| Compound | Space group | Method | Heat of formation [eV atom⁻¹] |
|---|---|---|---|
| InKCs2F4 | Cm | r2SCAN meta-GGA | -2.63 |
| ordered Zr0.75Ti0.25Se2 | Cmmm | BEEF-vdW | -1.12 |